- orthorhombic osmium hexafluoride: r2SCAN+rVV10 principal EFG component Vzz at the Os site -32.5 ×10²¹ V/m², electric field gradient asymmetry η at the osmium nucleus 0.71, magnitude of CQ(Os) 676 MHz, highest nuclear quadrupole resonance frequency of osmium 365 MHz
- CrMn2Rh in P4/mmm: r2SCAN + spin-orbit coupling magnetocrystalline anisotropy constant -0.87 MJ/m³, magnetic anisotropy ΔE -0.10 meV per magnetic atom
- Ag3BiCd2O6 in C2/m, neutral missing Bi atom (V_Bi), Bi-rich limit: DFT (r2SCAN) (remark: ends as Ag on Bi's site beside a vacancy of Ag) variation of the total magnetic moment 0.0 Bohr magnetons
- CH4LiN3 in P21/c, at 300 K: r2SCAN+rVV10 percent of heat-carrying phonon scattering due to four-phonon processes 10, tunnelling contribution as a percentage of thermal conductivity 9
- BaIrAl4 in Pmma: DFT (r2SCAN) magnitude of CQ(Ir) 217 MHz, highest nuclear quadrupole resonance frequency of iridium 119 MHz
- MgXe2 in P4/nmm: r2SCAN+rVV10 visible light transmittance of a 10 nm film 82 %
- alpha-quartz SiO2 in P3221, Al on Si's site next to C on O's site: hybrid DFT (HSE06) (remark: Al_Si–C_O(+3) may not be converged) magnetic moment (q = +3) 0 Bohr magnetons
- FeAuO3 in C2/m: r2SCAN + spin-orbit coupling magnetocrystalline anisotropy constant 0.97 MJ/m³, magnetic anisotropy ΔE 0.38 meV per magnetic atom
- bismuth sulfide (100) [Pnma] covered by silicon nitride (10-10) [P63/m]: r2SCAN+rVV10 with HSE06 band edges (remark: this method missed its lab check) CBM of Si3N4 relative to Bi2S3 4.02 eV
- V2IrSi in Immm, 193Ir Mössbauer spectrum: DFT (r2SCAN) ΔEQ(Ir) 5.68 mm/s, principal EFG component Vzz at the Ir site 36.4 ×10²¹ V/m², electric field gradient asymmetry η at the iridium nucleus 0.26
- anti-CdCl2-type diyttrium carbide, neutral missing Y atom (V_Y), Y-rich limit: r2SCAN+rVV10 defect formation energy without geometry optimisation 4.70 eV, variation of the total magnetic moment 0.8 Bohr magnetons
- Ni3Ir2 in R-3m: r2SCAN + spin-orbit coupling magnetocrystalline anisotropy constant 12.7 MJ/m³, magnetic anisotropy ΔE 1.6 meV per magnetic atom, anisotropy field Ba 48 T